Simulation summary

- amorphous ternary oxide containing gallium and zinc in a mole ratio of 5 to 1, O atom (bonded to 3 Ga and 1 Zn at 1.87 to 2.14 Å), defect-free, melt-quenched sample 1: r²SCAN (remark: such values missed their lab check; a learned potential made the glass) C_Q (e²qQ/h) of ¹⁷O 1.82 MHz, asymmetry parameter of the nuclear quadrupole interaction 0.35
- low-density amorphous InGaZnO₄ (5.53 g/cm³), O atom (bonded to 1 In and 2 Ga; 3.45 Å from the defect) at an O vacancy holding one H (charge +1; as H on metal; the missing O was bonded to 2 In, 1 Ga and 1 Zn; nearest metals Ga at 1.8 Å, In at 2.2 Å, In at 2.6 Å, Zn at 3.6 Å and Zn at 3.7 Å): HSE06 on r2SCAN geometries (remark: such values missed their lab check; a learned potential made the glass; includes a lasting rearrangement of the glass) C_Q (e²qQ/h) of ¹⁷O 4.83 MHz
- amorphous SiO₂ film surface with an areal OH density of 4.1/nm², reaction O-H* + Mo(PhEt)2 → O-Mo(PhEt)(PhEt·H)* (Mo(PhEt)2 = bis(ethylbenzene)molybdenum) at a full inhibitor layer of trimethoxy(propyl)silane (bound by Si(nPr)(OMe)3 + H* → SiC5H13O2* + CH4O; 2.8 per nm²), less one molecule per cell,, slab cell with a surface area of 1.45 nm²: r2SCAN+rVV10 (remark: not checked against measurements; a spectator ligand has slipped on or left its metal; one patch of a glass that a learned potential made; the slab has a lower form) reaction energy to the adsorbed products, relative to the separated reactants 0.19 eV
- gaseous ZrClBr2⁻, anion of: dibromochlorozirconium: ωB97M-V//ωB97X-D3(BJ) (remark: a ground state's spin is unsure) multiplicity of the most stable spin state 3
- gaseous 1-C6H12, name: 1-hexene: binary-encounter-Bethe (BEB) theory on Hartree-Fock orbitals with an ωB97M-V threshold (remark: not checked against measurements) electron-impact ionisation rate coefficient for Maxwellian electrons at kT = 2 eV 2.8e-16 m³/s, electron-impact ionisation rate coefficient for Maxwellian electrons at kT = 3 eV 2.5e-15 m³/s, electron-impact ionisation rate coefficient for Maxwellian electrons at kT = 5 eV 1.8e-14 m³/s, electron-impact ionisation rate coefficient for Maxwellian electrons at kT = 10 eV 9.9e-14 m³/s
- fluorinated wurtzite ZnO(10-10) with 11.9 F/nm², reaction Zn(NMe3)* + NMe3(g) → Zn(NMe3)2* at a top Zn atom (originally bonded to 4 F and 1 O), A = 1.34 nm² per surface cell: ωB97M-V//r2SCAN+rVV10 (remark: not checked against measurements; a state may be metastable; the surface is metastable, as it has a lower form) ΔE of ligand uptake -1.35 eV
- NO adlayer on Si-terminated Mo₅Si₃(110), lateral cell area: 1.01 nm²: rev-vdW-DF2 (remark: not checked against measurements) ΔE_ads per adsorbate (mean, 1.0 nm^-2, negative = exothermic) -2.83 eV, ΔE_ads per adsorbate (mean, 4.0 nm^-2, negative = exothermic) -2.47 eV, ΔE_ads per adsorbate (mean, 5.0 nm^-2, negative = exothermic) -2.32 eV, ΔE_ads per adsorbate (mean, 6.0 nm^-2, negative = exothermic) -2.23 eV
- bare RuAl(110) following fluorine adsorption, 4.0 × 10¹⁴ cm⁻² F added, A = 1.00 nm² per surface cell: rev-vdW-DF2//r2SCAN+rVV10 (remark: a rebuilt layer, which a real surface needn't reach; r2SCAN+rVV10 missed its lab check on level shifts; r2SCAN+rVV10's magnetism here may be an artefact) WF 5.30 eV, shift in work function (ΔΦ) caused by the surface modification 0.37 eV
- gas-phase ion-pair formation e⁻ + AlMe3(NHMe2) → AlMe2(NHMe2)⁺ + CH3⁻ + e⁻: CCSD(T)//ωB97X-D3(BJ) (remark: not checked against measurements) thermochemical threshold E_th(0 K) 8.36 eV
- anion dissociation (TaCl₂Br⁻ → TaCl₂ + Br⁻, gas phase): ωB97M-V//ωB97X-D3(BJ) (remark: not checked against measurements; a ground state's spin is unsure) dissociation energy D_0 2.34 eV
- GeAsSe (#52), oxygen substituting for selenium: r2SCAN+rVV10 with HSE06 band edges (remark: a charge may not be stable) (0/−2) charge transition level above the VBM 2.17 eV, (0/−2) charge transition level below the CBM 0.10 eV
- H–acac bond cleavage in adsorbed Hacac to give acac* and H* on the (111) face of Ir, Hacac: acetylacetone (enol), acac: acetylacetonate: harmonic transition-state theory on optB88-vdW//rev-vdW-DF2 (remark: the same calculation in rev-vdW-DF2 missed its lab check on barriers) log₁₀ of the forward rate constant k_f (s⁻¹) at 200 °C 8.9, log₁₀ of the forward rate constant k_f (s⁻¹) at 300 °C 9.6, log₁₀ of the forward rate constant k_f (s⁻¹) at 400 °C 10.1, log10 of the site-normalized backward rate constant in s⁻¹ at unit coverages, 300 °C 7.4, common logarithm of the reaction probability per molecule striking the surface from the gas at 300 °C 0.0
- isolated Rh⁰–Os⁰ atom pair, lowest-energy state found, separate α and β spatial orbitals: scalar-relativistic Hartree-Fock (remark: unlike r2SCAN's) net number of unpaired electrons at 0.8 Å 5, net number of unpaired electrons at 0.9 Å 5, net number of unpaired electrons at 1.8 Å 3
- dissociation of adsorbed CH₃CH₂CH into adsorbed CH₃CH₂C and H on Ni(111): rev-vdW-DF2 (remark: not checked against measurements) Δ_rE for separately adsorbed species -0.63 eV
- decomposition of chemisorbed or physisorbed C₂H₅ to surface-bound C₂H₄ and H on Al/Sc-terminated Al₃Sc(111): optB88-vdW//rev-vdW-DF2 (remark: the same calculation in rev-vdW-DF2 missed its lab check) E_a from the adsorbed reactant 0.80 eV
- Cu (111), bare, reaction [C4H9S]* + Si2Cl6 → Cl* + [C4H9S]Si(SiCl3)Cl2 at a full inhibitor layer of butanethiol (bound by BuSH → C4H9S* + ½ H2; 6.1 per nm²), slab cell with a surface area of 1.48 nm²: r2SCAN+rVV10 (remark: not checked against measurements; a surface atom is drawn up, over an unknown barrier; an inhibitor lifts off the surface, over an unknown barrier; from a constrained structure, not a true saddle) E_TS relative to the separated reactants 3.01 eV, activation barrier from the adsorbed state 3.32 eV
- the gas-phase protolysis TaI5 + N2H4 → Ta(NH2NH)I4 + HI: ωB97M-V//ωB97X-D3(BJ) Eckart tunneling correction factor for the highest transition state at 100 °C 1, Eckart tunneling correction factor for the highest transition state at 200 °C 1, Eckart tunneling correction factor for the highest transition state at 300 °C 1, Eckart tunneling correction factor for the highest transition state at 400 °C 1
- atomic F adsorbed on Ru(0001) precovered with 9.8 O per nm², 1.02 nm² cell: r2SCAN+rVV10//rev-vdW-DF2 (remark: the same calculation in rev-vdW-DF2 missed its lab check on clean surfaces) energy of adsorption (negative = exothermic) -3.84 eV, ΔΔE_ads vs. clean surface (positive = weaker binding) 0.37 eV
- gas-phase dissociative ionization e⁻ + NbF4(NHMe) → NbF3(NHMe)⁺ + F + 2 e⁻: B2GP-PLYP-D3(BJ)//ωB97X-D3(BJ) (remark: not checked against measurements) thermochemical threshold E_th(0 K) 12.46 eV
- surface reaction SiCl₂N(C(CH₃)(NCH₃))(CH₃)(ads) → SiClN(C(CH₃)(NCH₃))(CH₃)(ads) + Cl(ads) on RhSi(011) (MnP structure, Si termination, b < a < c): rev-vdW-DF2 breaking Si-Cl bond distance at the TS 2.33 Å, modulus of the imaginary harmonic frequency of the transition structure on a rigid slab 25 cm^-1, Bader charge on the adsorbate in the transition state (net) -0.22 e, zero-point energy correction to the forward activation energy -0.02 eV
- the gas-phase dissociative ionization e⁻ + Se(SiH3)2 → Se(SiH3)⁺ + SiH3 + 2 e⁻: CCSD(T)//ωB97X-D3(BJ) (remark: not checked against measurements) thermochemical threshold E_th(0 K) 12.34 eV
- amorphous ternary oxide containing gallium and zinc in a mole ratio of 1 to 2, Ga atom (bonded to 4 O; 3.80 Å from the defect) (the lower in coupling of 2 such) at an O vacancy holding one H (charge -1; as H on metal; the missing O was bonded to 4 Zn; nearest metals Zn at 1.6 Å, Zn at 1.8 Å, Zn at 1.9 Å, Zn at 2.1 Å and Zn at 2.9 Å): r²SCAN (remark: such values missed their lab check; a learned potential made the glass; it may ionize in a larger cell; metals trap two of the electrons, and in HSE06 such forms are almost never as stable as charge +1) ⁷¹Ga quadrupole coupling C_Q (eQV_zz/h) -11.2 MHz, asymmetry parameter of the nuclear quadrupole interaction 0.08
- amorphous In-Ga-Zn-O (In:Ga:Zn = 1:1:2), O atom (bonded to 1 Ga and 3 Zn; 3.49 Å from the defect) at interstitial H (charge -1; as a hydroxyl; nearest metals Zn at 2.5 Å, In at 2.6 Å, Zn at 2.6 Å, Zn at 2.9 Å and Zn at 3.0 Å): r²SCAN (remark: not checked against measurements; a learned potential made the glass; it may ionize in a larger cell; metals trap two of the electrons, and in HSE06 such forms are almost never as stable as charge +1; includes a lasting rearrangement of the glass; without the cell's charged background, about 0.2 eV higher per unit of positive charge; with the core hole its sign may differ) initial-state O 1s core-level binding energy shift relative to the O average in the defect-free film 0.29 eV, change in the atom's initial-state O 1s binding energy on introducing the defect -0.06 eV
- O-site F in amorphous In-Zn mixed oxide ([In]:[Zn] = 2:1), on O site, pre-defect bond distances 2.09 Å to Zn and 2.15/2.17/2.21 Å to In: r²SCAN (remark: a learned potential made the glass; not checked against measurements; one site in one model) reaction energy ΔE for V_O (charge +2) + ½F₂ → filled site (charge +1) with E_F at the conduction band minimum (negative if favourable) -4.37 eV